Simulation summary

formula	space group	system	measured	method	remark	result
Cs₃Al₁₁O₁₈	P-3m1	-	-	r2SCAN	-	E_f -3.06 eV atom⁻¹
Zr₁₆Nb₃N₁₉	R-3	-	-	r2SCAN	-	bulk modulus 267 GPa
beta-silver aluminate	-	neutral vacancy on the O sublattice (V_O)	-	r2SCAN	-	net magnetic moment of the vacancy supercell relative to the pristine supercell 0.00 μ_B
Na5VWS8	P-4	element: Na, temperature: 600, vacancies: 2	-	PET-MAD corrected by r²SCAN, by classical dynamics	-	log₁₀ of the sodium self-diffusion coefficient (or its upper limit) from molecular dynamics with a DFT-corrected interatomic potential at 600 K with 2% of Na sites vacant -4.90 cm²/s; log Na-ion conductivity (or upper bound) at 600 K with 2% Na vacancies 0.08 log₁₀ of S/cm; activation energy of sodium self-diffusion with 2% vacancies on the sodium sublattice from molecular dynamics with a DFT-corrected interatomic potential 0.19 eV
K₃Pd₈Hg	P6₃/mmc	(10-12) surface	-	r2SCAN	-	work function φ 3.47 eV
Ni₂PtAl₃	Cmmm	-	-	r2SCAN	-	net spin moment 0.00 μB/atom
Zr₆RuO	P-1	(1-12) surface	-	r2SCAN	-	surface energy 1.73 J m⁻²
Nb5Pb2Te2	Cmmm	-	-	r²SCAN+rVV10	-	Wulff-shape surface energy Σγ_hkl A_hkl/ΣA_hkl 0.68 J m⁻²; relative area of the most exposed facet family in the Wulff construction 59 %; flatness of the equilibrium crystal habit 3.25; crystal elongation from the Wulff construction 1; particle sphericity from the Wulff construction 0.74; energy of formation of a 5 nm nanocrystal 0.022 eV atom⁻¹
TiAl₂Si	Pmma	(111) surface	-	r2SCAN	-	surface energy 1.14 J m⁻²
RhAgHgSn	F-43m	-	-	r²SCAN+rVV10	-	net spin moment 0.00 μB/atom
beryllium aluminate	P-3m1	-	-	r2SCAN	-	ion-clamped dielectric constant (r²SCAN) 2.99
CsRb₃Cd₄Cl₁₂	Pm	-	-	HSE06	-	computed energy band gap 5.15 eV
hafnium nitride	P6₃/mmc	(10-12) surface	HfN (Fm-3m): work function 3.7 eV	r2SCAN	-	work function φ 3.58 eV
WB3	P-6m2	-	-	r2SCAN	-	calculated density 10.28 g/cm^3; E_hull (compound itself excluded from the hull) 44 meV/atom; cohesion energy 6.90 eV atom⁻¹; Fermi-level density of states 0.26 per eV per atom
Ni₃CoO₄	Pm-3m	-	-	r²SCAN+U	-	computed minimum direct band gap 3.00 eV
Tl₆HgTcP₈O₁₆F₁₆	C2/m	(11-1) surface	-	r²SCAN+rVV10	perhaps lowered by a distortion	surface energy 0.23 J m⁻²
CrSn₆Ge₆Te₁₃	R3	-	-	r2SCAN	-	calculated density 6.14 g/cm^3; E_hull (compound itself excluded from the hull) 70 meV/atom; cohesion energy 3.05 eV atom⁻¹; Fermi-level density of states 0.15 per eV per atom
LaTmP2S2	Pnma	-	-	HSE06	4f levels left out	computed minimum direct band gap 1.06 eV; computed E_gap with SO coupling 0.78 eV
Ba₄TiN₄	P-1	-	-	r²SCANh	-	E_f -1.02 eV atom⁻¹
YMg3(AsO4)(SO4)3	P-4m2	-	-	r2SCAN	-	cell volume per atom 11.0 Å^3/atom
FrRu₂P₂	Amm2	-	-	r2SCAN	-	computed energy band gap 0.00 eV
SrPdS₂	I4₁/amd	neutral vacancy on the S sublattice (V_S), S-rich growth conditions	-	r²SCAN+rVV10	-	formation energy E_f 3.04 eV
Sc3Hf4Ge6Te	Pmmn	-	-	r²SCAN+rVV10	-	net spin moment 0.00 μB/atom
Cu13O7	C2/m	(001) surface	-	r²SCAN+U+rVV10	-	surface energy 0.49 J m⁻²
TiSi10P12	P3m1	(11-20) surface	-	r2SCAN	-	surface energy 1.33 J m⁻²
Al₈CO₄N₄	P1	-	-	r2SCAN	-	calculated density 3.04 g/cm^3; E_hull (compound itself excluded from the hull) 10 meV/atom; cohesion energy 6.03 eV atom⁻¹
Sr₃Mg₄ON₄	R-3m	site: Sr2	-	r²SCAN+U ΔSCF, scaled to measurement	-	first 4f-to-5d absorption energy E_abs of Ce(III) 1.95 eV
ordered Mg₀.₅Hg₀.₅S	P-4m2	-	-	r²SCAN+rVV10	-	net spin moment 0.00 μB/atom
Sr₁₅Ti₁₆SnO₄₈	Cm	-	-	HSE06	-	computed E_gap with SO coupling 2.66 eV; calculated density 5.16 g/cm^3; E_hull (compound itself excluded from the hull) 11 meV/atom
SrCaBN₂H	Pnma	-	-	r2SCAN	-	computed energy band gap 2.98 eV
Sr16Ti15PoO48	R-3	-	-	HSE06	-	cell volume per atom 12.0 Å^3/atom
HfTa₃Si₂	Fmm2	-	-	r2SCAN	-	net spin moment 0.00 μB/atom